DFT-HSE06 predicts that a V_N carrying 2 extra F atoms near the Si₃N₄ interface with the polar faces of GaN (1.2 Å from the Ga-face GaN (0001) interface (interface 1) into the amorphous Si₃N₄) (remark: one site in one model; shallow levels aren't counted) has a charge state with the lowest formation energy at every Fermi level in the GaN gap of 1 e.